{"compound": "H₂O₂/α-quartz SiO₂(0001), geminal silanol density 9.7 nm⁻²", "system": "coverage 0.70 per nm², intact", "method": "rev-vdW-DF2//r2SCAN+rVV10", "remark": "the same calculation in r2SCAN+rVV10 missed its lab check", "adsorption energy (negative if bound) [eV]": -0.56}
{"compound": "W(NtBu)2(NMe2)2 adsorbed on hydroxylated α-Al2O3(0001), with 15.3 bridging OH per nm²", "system": "coverage 0.73 per nm², intact", "method": "ωB97M-V//r2SCAN+rVV10", "remark": "not checked against measurements", "adsorption energy (negative if bound) [eV]": -1.18}
{"compound": "Si(100)-(2×1) with one H on each dimer atom and adsorbed BF₃", "system": "coverage 0.85 per nm², intact", "method": "HSE06-D3//r2SCAN+rVV10", "remark": "not checked against measurements", "adsorption energy (negative if bound) [eV]": -0.19}
{"compound": "SnCl₄ on clean Ir(111)", "system": "coverage 0.98 per nm², intact", "method": "r2SCAN+rVV10", "remark": "this method missed its lab check; partly dissociated, with a bond stretched by over 18%; at best metastable, as a reacted form is lower in r2SCAN+rVV10", "adsorption energy (negative if bound) [eV]": -3.21}
{"compound": "imidazole adsorbed on hydroxylated anatase TiO2(001), with 4.7 terminal OH per nm²", "system": "coverage 0.78 per nm², intact", "method": "RPBE-D3//r2SCAN+rVV10", "remark": "not checked against measurements; the real surface's reconstruction is left out", "adsorption energy (negative if bound) [eV]": -0.96}
{"compound": "Mo(111) with adsorbed HF", "method": "rev-vdW-DF2", "remark": "this method missed its lab check", "adsorption energy (negative if bound) [eV]": -0.53}
{"compound": "HBr adsorbed on TiN(111) terminated by a complete O layer on the sites of the next N layer", "system": "coverage 1.08 per nm², intact", "method": "vdW-DF2", "remark": "not checked against measurements; an idealized termination", "adsorption energy (negative if bound) [eV]": -0.21}
{"compound": "OH adsorbed on bare C54-TiSi2(001)", "system": "coverage 0.64 per nm², intact", "method": "RPA@PBEsol//r2SCAN+rVV10", "remark": "not checked against measurements; the thin slab distorts; the surface is metastable, as it has a lower form", "adsorption energy (negative if bound) [eV]": -3.91}
{"compound": "BuOH adsorbed on amorphous Si2N2O with 1.7 NH2, 3.4 OH and 3.4 NH per nm²", "system": "coverage 0.85 per nm², intact", "method": "RPBE-D3//r2SCAN+rVV10", "remark": "not checked against measurements; one small patch, and a learned potential made the glass; the surface is metastable, as it has a lower form", "adsorption energy (negative if bound) [eV]": -1.01}
{"compound": "N(CH₃)₃ adsorbed on the Rh(111) surface precovered with 11.9 × 10^14 AlF/cm²", "system": "1.01 nm² cell", "method": "rev-vdW-DF2", "remark": "this method missed its lab check on clean surfaces; the search may have missed a lower arrangement of the layer", "adsorption energy (negative if bound) [eV]": -0.38}
{"compound": "TaCl₅ on the hydroxylated (-111) facet of monoclinic-phase HfO₂ bearing both terminal (2.3 nm⁻²) and bridging (2.3 nm⁻²) OH", "system": "coverage 0.76 per nm², intact", "method": "ωB97M-V//r2SCAN+rVV10", "remark": "not checked against measurements; a bond of the surface opens", "adsorption energy (negative if bound) [eV]": -3.19}
{"compound": "NH₃ adsorption on clean Ia-3 Y₂O₃(111)", "system": "coverage 0.52 per nm², intact", "method": "HSE06-D3//r2SCAN+rVV10", "adsorption energy (negative if bound) [eV]": -0.99}
{"compound": "CH₃C(CH₂)OH* on mixed Ru/Si-terminated RuSi(110) (CsCl structure)", "method": "r2SCAN+rVV10//rev-vdW-DF2", "remark": "the same calculation in rev-vdW-DF2 missed its lab check", "adsorption energy (negative if bound) [eV]": -1.04, "formation energy (against CH4(g), H2O(g) and H2(g)) [eV]": 2.69}
{"compound": "NH₃ adsorption on clean Ia-3 In₂O₃(111)", "system": "coverage 0.56 per nm², intact", "method": "RPA+rSE@PBEsol//r2SCAN+rVV10", "adsorption energy (negative if bound) [eV]": -1.01}
{"compound": "CO adsorbed on Ru(0001) precovered with 9.8 O per nm²", "system": "1.02 nm² cell", "method": "r2SCAN+rVV10//rev-vdW-DF2", "remark": "the same calculation in rev-vdW-DF2 missed its lab check on clean surfaces", "adsorption energy (negative if bound) [eV]": -1.96, "change in adsorption energy from the clean surface (positive if weaker) [eV]": 0.25}
{"compound": "MoO2Cl2 adsorbed on bare hexagonal La2O3(0001)", "system": "coverage 0.83 per nm², intact", "method": "rev-vdW-DF2//r2SCAN+rVV10", "remark": "not checked against measurements", "adsorption energy (negative if bound) [eV]": -2.22}
{"compound": "Pt(MeCp)Me3 adsorbed on Si0.5Ge0.5(100), with OH on each dimer's Si and H on its Ge, on alternate sides of the row", "system": "coverage 0.82 per nm², intact", "method": "r2SCAN+rVV10", "remark": "not checked against measurements; one random arrangement of the alloy", "adsorption energy (negative if bound) [eV]": -0.78}
{"compound": "acetone adsorbed on bare RuAl(110)", "system": "coverage 1.00 per nm², intact", "method": "vdW-DF2", "remark": "the same calculation in r2SCAN+rVV10 missed its lab check", "adsorption energy (negative if bound) [eV]": -0.70}
{"compound": "Mo(C₆H₆)₂/Cu₂O(111) adsorption system with a bare substrate", "system": "coverage 0.81 per nm², intact", "method": "r2SCAN+rVV10", "remark": "not checked against measurements; at best metastable, as a reacted form is lower in r2SCAN+rVV10", "adsorption energy (negative if bound) [eV]": -1.37}
{"compound": "thiophene adsorbed on W(110), with half a layer of O in threefold hollows (2×1)", "system": "coverage 0.88 per nm², intact", "method": "r2SCAN+rVV10", "remark": "not checked against measurements", "adsorption energy (negative if bound) [eV]": -0.80}
{"compound": "MgCp2 adsorbed on β-Si3N4(0001) with 6.0 OH and 6.0 NH per nm²", "system": "coverage 0.67 per nm², intact", "method": "ωB97M-V//r2SCAN+rVV10", "remark": "not checked against measurements; the surface is metastable, as it has a lower form", "adsorption energy (negative if bound) [eV]": -0.73}
{"compound": "MoCl5 adsorbed on bare CoSi2(111), ending in a Si-Co-Si trilayer", "system": "coverage 0.91 per nm², intact", "method": "r2SCAN+rVV10", "remark": "not checked against measurements; at best metastable, as a reacted form is lower in r2SCAN+rVV10", "adsorption energy (negative if bound) [eV]": -3.39}
{"compound": "clean monoclinic ZrO₂(-111) substrate after BH₃ adsorption", "system": "coverage 0.75 per nm², intact", "method": "r2SCAN+rVV10", "remark": "not checked against measurements; counts from the monomer, though the vapour can be largely dimers", "adsorption energy (negative if bound) [eV]": -2.40}
{"compound": "CH₂NH* on Al/Ni-terminated NiAl(110)", "method": "rev-vdW-DF2", "remark": "this method missed its lab check", "adsorption energy (negative if bound) [eV]": -1.18, "formation energy (against CH4(g), NH3(g) and H2(g)) [eV]": 1.22}